crystal  space group  case  experimental value  functional  remark  result
ZrTi2AgN  P4/mmm, No. 123  -  -  r²SCAN+D3(BJ)-ATM  -  density of states within about 0.4 eV of the Fermi energy 0.736 states/eV per atom
InGa2AlSe6(110) surface  C2/c, No. 15  film thickness 8.4 Å  -  rSCAN  -  ionisation energy 6.0 eV
Pb5SnS6  P2/m  (110) surface, 7.2 Å film  -  GGA-PBEsol  -  EA 4.1 eV
TiTa2NbC4(100) surface  I-4m2, No. 119  film thickness 6.6 Å  -  HSE06  doubtful  electron work function 3.3 eV
Hf2RuZn  P4/mmm, No. 123  -  -  PET-MAD-S 1.6 (machine-learned potential)  -  V/N 17 A^3/atom
YZrN2  R-3m, No. 166  substitutional Nb on the Zr site, 1 out of 7  -  r²SCAN+SOC  -  density of states within about 0.4 eV of the Fermi energy 0.229 states/eV per atom
NbV4Mn5(101) surface  P4/mmm, No. 123  film thickness 5.6 Å  -  HSE06  -  electron work function 3.9 eV
SrIrGaO6  P312, No. 149  -  -  GGA-PBEsol  -  bulk elastic modulus 98 GPa
orthorhombic perovskite strontium hafnate  Pnma, No. 62  -  a = 4.069 Å (perovskite, on the paper's own axes)  r²SCAN  -  lattice constant a 5.798 Å; lattice constant b 8.164 Å; c 5.769 Å
CaPtSn  P31m, No. 157  neutral Pt vacancy (next to 6 Ca and 3 Sn), calculated in a cell of 27 atoms  -  r²SCAN+D3(BJ)-ATM+SOC  -  density of states within about 0.4 eV of the Fermi energy 0.443 states/eV per atom
La2MnPt3As4  P-4m2, No. 115  -  -  OFR2  not the ground state  density of states within about 0.4 eV of the Fermi energy 0.443 states/eV per atom; degree of spin polarisation around E_F -27.26 %; maximum site-projected spin moment 3.605 Bohr magnetons
BaSrMgPd  R3m  (11-20) surface, 4.6 Å film  -  r²SCAN  -  average nearest-neighbor distance 2.855 Å; height difference between the highest and lowest nuclei in the film 3.450 Å; shortest nearest-neighbor distance 2.641 Å